Simulation summary

Formula & Case & Functional & Remark & Intrinsic coercive field from the path's steepest slope (forward) [MV/cm] & Intrinsic coercive field from the path's steepest slope (backward) [MV/cm] \\
\hline
La-substituted polar orthorhombic HfO₂ with La on 6.25% of cation sites and 1.56% of the O sites vacant to compensate it & (111) film, +1% biaxial strain, Hf₃₀La₂O₆₃ SQS cell, homogeneous polarization switching via Pbcm with O crossing the cation planes & DFT (r2SCAN) & the same calculation in r2SCAN+rVV10 missed its lab check; real films switch at far lower fields & 19.2 & 18.2 \\
cation-codoped polar orthorhombic ZrO₂ containing Ga (3.12% of cation sites) and V (3.12% of cation sites) & zero pressure, single Zr₃₀GaVO₆₄ SQS realization, uniform (no nucleation or domain walls) switching through the tetragonal phase & DFT-PBEsol & the same calculation in r2SCAN+rVV10 missed its lab check; real films switch at far lower fields & 7.7 & 6.4 \\
N-doped Pca2₁ ZrO₂ with N substituting on 3.12% of the anion sublattice and compensating O vacancies on 1.56% of O sites & (111) film strained -2% biaxially, Zr₃₂O₆₁N₂ model cell, uniform switching in which each polar layer turns spacer and each spacer turns polar & DFT (r2SCAN) & the same calculation in r2SCAN+rVV10 missed its lab check; real films switch at far lower fields & 8.4 & 3.7 \\
Mg/Ti co-substituted wurtzite AlN with cation-site fractions of 8.33% Mg and 8.33% Ti & uniform switching path through layered-hexagonal, (0001) film, ε_biax = -2%, one quasirandom Al₄₀Mg₄Ti₄N₄₈ cell & DFT-PBEsol & the same calculation in r2SCAN+rVV10 missed its lab check; real films switch at far lower fields & 36.4 & 35.1 \\
cation-codoped polar orthorhombic HfO₂ containing Si (3.12% of cation sites) and Ti (3.12% of cation sites) & zero pressure, single Hf₃₀SiTiO₆₄ SQS realization, uniform (no nucleation or domain walls) switching through the tetragonal phase & r2SCAN+rVV10 & this method missed its lab check; the tetragonal structure is distorted; real films switch at far lower fields & 9.7 & 13.8 \\
charge-compensated Al/Y co-doped polar orthorhombic HfO₂ (Pca2_1) with Al on 3.12% and Y on 3.12% of cation sites and vacancies on 1.56% of O sites & zero pressure, single Hf₃₀AlYO₆₃ SQS realization, uniform (no nucleation or domain walls) switching via Pbcm with through-plane O displacement past the cations & r2SCAN+rVV10 & this method missed its lab check; real films switch at far lower fields & 15.6 & 15.3 \\
polar orthorhombic (Pca21) Hf0.5Zr0.5O2 & (101) film at 0% biaxial strain, one quasi-random Hf16Zr16O64 cell, uniform polarization reversal through the tetragonal structure & r2SCAN+rVV10 & this method missed its lab check; real films switch at far lower fields & 15.3 & 15.3 \\
C-doped Pca2₁ ZrO₂ with C substituting on 1.56% of the anion sublattice and compensating O vacancies on 1.56% of O sites & mechanically free Zr₃₂CO₆₂ cell, single-domain switching, spacer layers turning polar and polar layers nonpolar & DFT (r2SCAN) & the same calculation in r2SCAN+rVV10 missed its lab check; real films switch at far lower fields & 5.7 & 5.2 \\
polar orthorhombic (Pca21) ZrO2 with uncompensated vacancies on 1.56% of the O sites & (111) film at +2% biaxial strain, Zr32O63 cell, uniform polarization reversal with oxygen crossing the cation planes, through Pbcm & DFT (LDA) & the same calculation in r2SCAN+rVV10 missed its lab check; real films switch at far lower fields & 15.0 & 15.1 \\
polar orthorhombic (Pca21) ZrO2 with La on 6.25% of the cation sites and compensating vacancies on 1.56% of the O sites & (001) film at -2% biaxial strain, one quasi-random Zr30La2O63 cell, uniform polarization reversal with oxygen crossing the cation planes, through Pbcm & DFT (r2SCAN) & the same calculation in r2SCAN+rVV10 missed its lab check; real films switch at far lower fields & 15.5 & 13.7 \\
polar orthorhombic (Pca21) ZrO2 with Ba on 3.12% of the cation sites and Ta on 6.25% of the cation sites & stress-free, one quasi-random Zr29Ta2BaO64 cell, uniform polarization reversal with the polar and spacer layers swapping roles & DFT (r2SCAN) & the same calculation in r2SCAN+rVV10 missed its lab check; real films switch at far lower fields & 8.4 & 7.8 \\
polar orthorhombic (Pca21) HfO2 with Gd on 6.25% of the cation sites and compensating vacancies on 1.56% of the O sites & (001) film at -1% biaxial strain, one quasi-random Hf30Gd2O63 cell, uniform polarization reversal with the polar and spacer layers swapping roles & DFT (LDA) & the same calculation in r2SCAN+rVV10 missed its lab check; real films switch at far lower fields & 13.9 & 9.2 \\
Sc-substituted polar orthorhombic HfO₂ with Sc on 6.25% of cation sites and 1.56% of the O sites vacant to compensate it & (111) film, +3% biaxial strain, Hf₃₀Sc₂O₆₃ SQS cell, homogeneous polarization switching via Pbcm with O crossing the cation planes & r2SCAN+rVV10 & this method missed its lab check; real films switch at far lower fields & 19.2 & 19.4 \\
cation-codoped polar orthorhombic ZrO₂ containing Ca (6.25% of cation sites) and Ta (12.5% of cation sites) & zero pressure, single Zr₂₆Ta₄Ca₂O₆₄ SQS realization, uniform (no nucleation or domain walls) switching through the tetragonal phase & r2SCAN+rVV10 & this method missed its lab check; real films switch at far lower fields & 9.8 & 10.1 \\
Sn-substituted Pca2₁ ZrO₂, 6.25% of cation sites & (111) film, -2% biaxial strain, Zr₃₀Sn₂O₆₄ SQS cell, homogeneous polarization switching with polar and spacer layers interchanged & DFT-PBEsol & the same calculation in r2SCAN+rVV10 missed its lab check; real films switch at far lower fields & 8.3 & 8.3 \\
Zn/Zr co-substituted wurtzite AlN with cation-site fractions of 16.7% Zn and 16.7% Zr & uniform switching path through layered-hexagonal, (0001) film, ε_biax = -3%, one quasirandom Al₃₂Zn₈Zr₈N₄₈ cell & DFT (r2SCAN) & the same calculation in r2SCAN+rVV10 missed its lab check; real films switch at far lower fields & 44.0 & 43.0 \\
polar Pca2₁ ZrO₂ with cation-site Sc and anion-site H fractions of 3.12% and 1.56% respectively & zero pressure, single Zr₃₁ScO₆₃H SQS realization, uniform (no nucleation or domain walls) switching via Pbcm with through-plane O displacement past the cations & DFT (r2SCAN) & the same calculation in r2SCAN+rVV10 missed its lab check; real films switch at far lower fields & 14.2 & 14.3 \\
polar orthorhombic (Pca21) ZrO2 with Y on 6.25% of the cation sites and V on 6.25% of the cation sites & stress-free, one quasi-random Zr28Y2V2O64 cell, uniform polarization reversal with oxygen crossing the cation planes, through Pbcm & r2SCAN+rVV10 & this method missed its lab check; real films switch at far lower fields & 9.5 & 8.1 \\
Ga-substituted polar orthorhombic ZrO₂ with Ga on 6.25% of cation sites and 1.56% of the O sites vacant to compensate it & (001) film, -3% biaxial strain, Zr₃₀Ga₂O₆₃ SQS cell, homogeneous polarization switching with polar and spacer layers interchanged & DFT-PBEsol & the same calculation in r2SCAN+rVV10 missed its lab check; real films switch at far lower fields & 9.9 & 6.0 \\
cation-codoped polar orthorhombic HfO₂ containing Sr (6.25% of cation sites) and Ta (12.5% of cation sites) & zero pressure, single Hf₂₆Ta₄Sr₂O₆₄ SQS realization, uniform (no nucleation or domain walls) switching through the tetragonal phase & DFT (r2SCAN) & the same calculation in r2SCAN+rVV10 missed its lab check; real films switch at far lower fields & 11.4 & 14.6 \\
polar orthorhombic (Pca21) Hf0.5Zr0.5O2 with Y on 9.38% of the cation sites and V on 9.38% of the cation sites & stress-free, one quasi-random Hf13Zr13Y3V3O64 cell, uniform polarization reversal with the polar and spacer layers swapping roles & r2SCAN+rVV10 & this method missed its lab check; the polar phase is strongly distorted; real films switch at far lower fields & 5.2 & 6.4 \\
Gd-substituted polar orthorhombic HfO₂ with Gd on 12.5% of cation sites and 3.12% of the O sites vacant to compensate it & (001) film, -2% biaxial strain, Hf₂₈Gd₄O₆₂ SQS cell, homogeneous polarization switching with polar and spacer layers interchanged & DFT-PBEsol & the same calculation in r2SCAN+rVV10 missed its lab check; includes an atom's hop to another site; real films switch at far lower fields & 9.8 & 2.0 \\
Zn/Zr co-substituted wurtzite GaN with cation-site fractions of 16.7% Zn and 16.7% Zr & uniform switching path through layered-hexagonal, (0001) film, ε_biax = +2%, one quasirandom Ga₃₂Zn₈Zr₈N₄₈ cell & r2SCAN+rVV10 & this method missed its lab check; real films switch at far lower fields & 24.2 & 24.0 \\
Be-substituted polar orthorhombic ZrO₂ with Be on 3.12% of cation sites and 1.56% of the O sites vacant to compensate it & biaxially strained (+2%) (111) film, single Zr₃₁BeO₆₃ SQS, coherent polarization reversal through the tetragonal structure & DFT-PBEsol & the same calculation in r2SCAN+rVV10 missed its lab check; real films switch at far lower fields & 11.8 & 8.9 \\
Be/Ge co-substituted wurtzite AlN with cation-site fractions of 25% Be and 25% Ge & zero stress, single Al₂₄Be₁₂Ge₁₂N₄₈ SQS, homogeneous polarization switching via the nonpolar h-BN-like phase & DFT-PBEsol & the same calculation in r2SCAN+rVV10 missed its lab check; real films switch at far lower fields & 34.5 & 33.8 \\
wurtzite Al0.67Sc0.33N with Zn on 2.08% of the cation sites and Hf on 2.08% of the cation sites & stress-free, one quasi-random Al30Sc16HfZnN48 cell, uniform polarization reversal through the layered hexagonal structure & DFT (LDA) & the same calculation in r2SCAN+rVV10 missed its lab check; real films switch at far lower fields & 7.1 & 6.1 \\
wurtzite Zn0.67Mg0.33O with Li on 8.33% of the cation sites and compensating vacancies on 4.17% of the O sites & stress-free, one quasi-random Zn28Mg16Li4O46 cell, uniform polarization reversal through the layered hexagonal structure & DFT (LDA) & the same calculation in r2SCAN+rVV10 missed its lab check; real films switch at far lower fields & 10.6 & 8.5 \\
N-doped Pca2₁ Hf₀.₅Zr₀.₅O₂ with N substituting on 3.12% of the anion sublattice and compensating O vacancies on 1.56% of O sites & (001) film, 0% biaxial strain, Hf₁₆Zr₁₆O₆₁N₂ SQS cell, homogeneous polarization switching with polar and spacer layers interchanged & r2SCAN+rVV10 & this method missed its lab check; real films switch at far lower fields & 12.6 & 8.7 \\
wurtzite AlN with In on 8.33% of the cation sites and Lu on 8.33% of the cation sites & stress-free, one quasi-random Al40In4Lu4N48 cell, uniform polarization reversal through the layered hexagonal structure & DFT (LDA) & the same calculation in r2SCAN+rVV10 missed its lab check; real films switch at far lower fields & 27.3 & 26.5 \\
Li/Si co-substituted wurtzite AlN with cation-site fractions of 8.33% Li and 16.7% Si & zero stress, single Al₃₆Si₈Li₄N₄₈ SQS, homogeneous polarization switching via the nonpolar h-BN-like phase & r2SCAN+rVV10 & this method missed its lab check; real films switch at far lower fields & 35.3 & 34.0 \\
Nd-substituted polar orthorhombic ZrO₂ with Nd on 6.25% of cation sites and 1.56% of the O sites vacant to compensate it & (001) film, 0% biaxial strain, Zr₃₀Nd₂O₆₃ SQS cell, homogeneous polarization switching via Pbcm with O crossing the cation planes & DFT-PBEsol & the same calculation in r2SCAN+rVV10 missed its lab check; real films switch at far lower fields & 15.2 & 14.7 \\
polar orthorhombic (Pca21) HfO2 with uncompensated vacancies on 3.12% of the O sites & (001) film at +2% biaxial strain, Hf32O62 cell, uniform polarization reversal with oxygen crossing the cation planes, through Pbcm & DFT-PBEsol & the same calculation in r2SCAN+rVV10 missed its lab check; real films switch at far lower fields & 14.9 & 15.0 \\